DFT results

formula	symmetry	functional	remark	result
Zr2Ni3P3	Pnma	r²SCAN	-	G 97.0 GPa; tensile modulus 248 GPa; Poisson's ratio ν 0.28; theoretical density 6.74 g/cm³; bulk modulus 184 GPa; universal anisotropy index (5G_V/GR + KV/KR − 6) 0.15
La5Si2Bi	I4/mcm	r²SCAN	-	Fermi-level DOS including spin-orbit effects 0.95 per eV per atom
CsAgNiF5	Imma	r²SCAN+U	-	me* along c 0.69 m₀; conduction-band effective mass along b 1.0 m₀; effective mass of electrons along the crystallographic a axis 3.1 m₀
AuGaSn	Cmc21	r²SCAN	-	Fermi-level DOS including spin-orbit effects 0.29 per eV per atom
PrSbO4	P21/c	r²SCAN	4f levels left out	energy above the convex hull 0.0 meV per atom; theoretical density 6.68 g/cm³; energy of formation including the spin-orbit interaction -2.519 eV atom⁻¹
SrMg4Rh2	P42/mnm	r²SCAN	-	450 nm reflectance 57 %; 550 nm reflectance 62 %; 633 nm reflectance 64 %; 650 nm reflectance 64 %
Na3Sc(BO3)2	P21/c	GW (G0W0 from r²SCAN)	-	theoretical smallest valence-to-conduction band separation at the same k-point 6.88 eV; spectral weight of the quasiparticle peak at the VBM 0.78; renormalisation factor Z at the conduction-band minimum 0.85
ZnGa2Se2S2	C2	r²SCAN shifted to the HSE06 gap	-	static index of refraction (electronic only) 2.46; high-frequency dielectric constant 6.03; index of refraction at 589 nm 2.60; long-wavelength birefringence 0.012; birefringence value (Δn) at λ = 589 nm 0.014; Abbe's number 13